1. 4H-SiC (space group P63mc), B on C's site next to S on C's site, 4H polytype, charge +1, on the C site with 4 Si at 1.89 Å and the C site with 4 Si at 1.88 to 1.90 Å, atom: S with 4 Si at 2.17 to 2.20 Å, part of the defect: r²SCAN ΔSCF (remark: such values missed their lab check, which had only other elements) ΔEB(S 2p) relative to S_C (q = +2) -0.53 eV, initial-state contribution to the S 2p core-level shift relative to substitutional S on the C site in charge state +2 -0.51 eV, final-state relaxation contribution to the S 2p BE shift (reference: S on the C sublattice at charge +2) -0.02 eV
2. monoclinic HfO2, S replacing O neighboring the O vacancy (S(O)–V(O)), charge -2, on the O site with 3 Hf at 2.04 to 2.14 Å, atom: S with 4 Hf at 2.39 to 2.50 Å and 6 O at 2.54 to 3.04 Å, part of the defect: HSE06 ΔSCF on r²SCAN geometries (remark: such values missed their lab check, which had only other elements) ΔEB(S 2p) relative to S_O (q = 0) -0.38 eV